Crystal; Space group; Case; Functional; Remark; Result
GeBiSb₃Te₇; P3m1, #156; -1.5% equibiaxial strain in (112̄0); rev-vdW-DF2; -; "lattice parameter along the a axis 4.287 angstrom; unit-cell edge length c 23.40 angstrom; calculated density 6.788 g cm⁻³; average nearest-neighbor distance ⟨d_NN⟩ 3.017 angstrom; shortest Bi nearest-neighbour distance 3.053 angstrom; longest Bi bond length in the first coordination shell 3.257 angstrom"
CdCuW2O8; P2; -; DFT (PBE); doubtful; "density of states within about 0.4 eV of the Fermi energy 0.202 states/eV per atom; highest spin magnetic moment among all atomic sites 0.607 μB"
TaNb2Co3; P4/mmm; spins ferromagnetic; DFT (PBEsol); -; "density of states within about 0.4 eV of the Fermi energy 1.099 states/eV per atom; spin polarization near E_F -3.30 %; highest spin magnetic moment among all atomic sites 1.423 μB"
Dion–Jacobson layered perovskite Nb₂LaCsO₇; -; -; r2SCAN meta-GGA; -; calculated direct gap E_g,dir 2.318 eV
NiZrCo₆Ge₅; P6̄m2, #187; -; DFT (PBEsol); -; formation energy per atom -0.30 eV per atom
ZnO; F-43m; -; r2SCAN meta-GGA; doubtful: it includes the strain energy of another functional's geometry; energy relative to wurtzite 9.69 meV atom⁻¹
hexagonal Pt₂Si; -; +3.6% strain applied along the [0001] axis; DFT (PBE); -; "density of states within about 0.2 eV of the Fermi energy 0.221 states/eV per atom; E(ε) − E(0) 5.898 meV atom⁻¹; uniaxial normal stress (compression negative) 3.718 GPa"
Ga2Al2P3As; Pm; +1.2% biaxial strain in the (100) plane; DFT (PBEsol); -; volume per atom 21.3 Å³/atom